Compound, Space group, Theory, V/N [Å³ per atom]
Pr3Rh4Pb13, "Pm-3n, cubic", DFT (r2SCAN), 25.7